Calculated properties

r2SCAN gives KBiHf2O6 (space group Cm) a net magnetic moment μ of 0.00 μ_B/atom.
HSE06 gives CsClF2 (space group R-3m) a net magnetic moment μ of 0.00 μ_B/atom.
r2SCAN gives BaSeO3 (space group R3m) a net magnetic moment μ of 0.00 μ_B/atom.
r2SCAN gives Ce5Ru3Al2 (space group I213) a net magnetic moment μ of 0.41 μ_B/atom.
r2SCAN predicts that KTl2 (space group P63/mmc) has a net magnetic moment μ of 0.00 μ_B/atom.
r2SCAN predicts that TlSnTeBr (space group Pmm2) has a net magnetic moment μ of 0.00 μ_B/atom.
r2SCAN predicts that Sr5Cu6ThO12 (space group C2/m) has a net magnetic moment μ of 0.00 μ_B/atom.
r2SCAN gives Na2Te (space group Fm-3m) a net magnetic moment μ of 0.00 μ_B/atom.
r²SCAN+rVV10 gives KSrCeNbO6 (space group F-43m) a net magnetic moment μ of 0.00 μ_B/atom.
r2SCAN gives HgCd(SCN)4 (space group I222) a net magnetic moment μ of 0.00 μ_B/atom.
r2SCAN gives Ba3In2O5Cl2 (space group I4/mmm) a net magnetic moment μ of 0.00 μ_B/atom.
PBEsol gives LuMgIn2 (space group P4/mmm) a net magnetic moment μ of 0.00 μ_B/atom.
r2SCAN gives Ra2PtAu (space group Amm2) a net magnetic moment μ of 0.00 μ_B/atom.
HSE06+D3 predicts that ZnHfSe3 (space group Cmc21) has a net magnetic moment μ of 0.00 μ_B/atom.
r2SCAN predicts that Be2SiS4 (space group I-42m) has a net magnetic moment μ of 0.00 μ_B/atom.
r²SCAN+rVV10 predicts that (H3O)H2OF (space group P21/m) has a net magnetic moment μ of 0.00 μ_B/atom.
r²SCAN+rVV10 gives VO2(R) a net magnetic moment μ of 0.33 μ_B/atom.
r2SCAN gives Th3Pt2AuAl3 (space group P-62m) a net magnetic moment μ of 0.00 μ_B/atom.
r2SCAN predicts that Tc3As7 (space group R3) has a net magnetic moment μ of 0.00 μ_B/atom.
r²SCAN+rVV10 gives LaPaN2Se (space group P2/m) a net magnetic moment μ of 0.00 μ_B/atom.
optB86b-vdW predicts that Li3CuCl2 (space group P4/nmm) has a net magnetic moment μ of 0.00 μ_B/atom.
r2SCAN predicts that NaHf3N4 (space group R-3m) has a net magnetic moment μ of 0.00 μ_B/atom.
r²SCAN+rVV10 predicts that K2SiTe3 (space group C2/m) has a net magnetic moment μ of 0.00 μ_B/atom.
r2SCAN predicts that CsRbK2(O2)2 (space group P-3m1) has a net magnetic moment μ of 0.00 μ_B/atom.
HSE06+D3 gives CdAlCl4 (space group P-3) a net magnetic moment μ of 0.00 μ_B/atom.
r2SCAN predicts that Sr2PdTiO6 (space group C2/m) has a net magnetic moment μ of 0.00 μ_B/atom.
r²SCAN+rVV10 gives ZrSeS (space group P21/m) a net magnetic moment μ of 0.00 μ_B/atom.
r²SCAN+rVV10 gives Na3PO4 (space group C2) a net magnetic moment μ of 0.00 μ_B/atom.
r²SCAN+rVV10 predicts that Rb2Ni3S4 (space group Fmmm) has a net magnetic moment μ of 0.00 μ_B/atom.
r²SCAN+rVV10 predicts that IrBr3 (space group R-3) has a net magnetic moment μ of 0.00 μ_B/atom.
r2SCAN predicts that Ni2PdBe2 (space group I4/mmm) has a net magnetic moment μ of 0.00 μ_B/atom.
r²SCAN+rVV10 predicts that KAuPo2 (space group P4/mbm) has a net magnetic moment μ of 0.00 μ_B/atom.